First-principles data

## fivefold site of GaF3(01-12), ligand transfer F* + AlH(CH3)2 → H* + AlF(CH3)2, which hands H to a top Ga atom (originally bonded to 5 F), 2.01 nm² slab cell
rev-vdW-DF2//r²SCAN+rVV10 results
remark: not checked against measurements
E_ads before reaction (negative = bound): -2.57 eV
energy of reaction between the separated reactants and the separated products: -0.81 eV
final-state energy before desorption, relative to the separated reactants: -2.87 eV
reaction energy of the product desorption step: 2.05 eV